We ran r2SCAN+rVV10 on rev-vdW-DF2 geometries on an ordered monolayer of the carboxylic acid C19H38O2 (R-COOH → RCOO* + ½ H2, R = octadecyl) on bare Co(0001) surface (molecules packed at 4.76 per nm², 1 to a cell) (remark: not checked against measurements) and found that its SAM formation energy per molecule vs the unfunctionalized surface and gas-phase precursor (negative if exothermic) is -2.55 eV and its substrate workfunction (WF) before SAM deposition is 5.12 eV.

We ran rev-vdW-DF2 on an ordered monolayer of the phosphonic acid C11H26NO3P (R-PO(OH)2 → RPO3H* + ½ H2, R = 11-aminoundecyl) on bare Rh(111) (3.22 molecules per nm², 1 per cell) (remark: not checked against measurements) and found that its SAM formation energy per molecule vs the unfunctionalized surface and gas-phase precursor (negative if exothermic) is -2.40 eV, its monolayer formation energy per unit area from the uncoated surface and the gas (negative if favourable) is -7.7 eV/nm² and its substrate workfunction (WF) before SAM deposition is 5.46 eV.

When an ordered monolayer of the carboxylic acid C11H5F17O2 (R-COOH → RCOO* + ½ H2, R = 1H,1H,2H,2H-perfluorodecyl) on bare Pt(111) (3 molecules per nm², 1 per cell) is calculated with r2SCAN+rVV10 on rev-vdW-DF2 geometries (remark: not checked against measurements), the SAM formation energy per molecule vs the unfunctionalized surface and gas-phase precursor (negative if exothermic) is -1.32 eV and the substrate workfunction (WF) before SAM deposition is 5.84 eV.

We ran rev-vdW-DF2 on an ordered monolayer of the alkyne C8H6 (R-C≡CH → RCC* + ½ H2, R = phenyl) on bare Cu(100) surface (molecules packed at 3.94 per nm², 2 to a cell) (remark: not checked against measurements) and found that its SAM formation energy per molecule vs the unfunctionalized surface and gas-phase precursor (negative if exothermic) is -1.43 eV, its monolayer formation energy per unit area from the uncoated surface and the gas (negative if favourable) is -5.6 eV/nm² and its substrate workfunction (WF) before SAM deposition is 4.84 eV.

When an ordered monolayer of the thiol C12H23F3S (R-SH → RS* + ½ H2, R = 12,12,12-trifluorododecyl) on bare Al(111) surface (molecules packed at 4.15 per nm², 2 to a cell) is calculated with r2SCAN+rVV10 on rev-vdW-DF2 geometries (remark: not checked against measurements; a thicker slab binds a little more weakly), the SAM formation energy per molecule vs the unfunctionalized surface and gas-phase precursor (negative if exothermic) is -2.13 eV.